## rubidium scandium telluride RbScTe2 in R-3m
PBEsol results
hole effective mass mh* harmonically averaged over directions: 0.268 m₀

## LaNi2AsN in Cmcm, shear strain of +3% between the [001] and [010] directions
PET-OMat-S (machine-learned potential) results
elastic strain energy: 2.639 meV/atom
shear stress: 1.947 GPa

## V2PdAu intermetallic in P4/mmm
r²SCAN results
volume per atom: 14 Å³ per atom

## ordered Ga0.625Al0.375Sb in R3m
PET-OMAD-S (machine-learned potential) results
volume per atom: 29 Å³ per atom

## Fe4PtNi in P6/mmm, +2% biaxial strain in the (0001) plane
LDA results
DOS near EF (about ±0.2 eV): 1.357 states/eV per atom
spin polarisation near the Fermi level: 27.92 %
maximum local spin moment: 1.983 μ_B

## zirconium tungsten rhenium sulfide Zr2WReS8 in Pmm2, shear strain of +4.5% between the [100] and [001] directions
TPSS results
DOS near EF (about ±0.4 eV): 0.398 states/eV per atom

## HfTa3SiC2 in Cmcm
PBEsol results
theoretical band gap: 0.0 eV

## zinc copper oxide Zn3CuO4 in P-43m
PBEsol+SOC results
magnetic moment: 0.1 μB per atom

## Mg4IrAuIn2 intermetallic in P-6m2
r²SCAN results
bulk modulus B: 82 GPa

## osmium cobalt germanide Os2CoGe in F-43m
WC results
magnetic moment: 0.4 μB per atom

## Zr3Se5Te in R3, (0001) biaxial strain, ε = -3%
TM results
theoretical band gap: 0.0 eV

## In7GaSe4S4 in P3m1, +1.5% uniaxial strain along [0001]
HSE06+D3 results
theoretical min. direct gap: 1.549 eV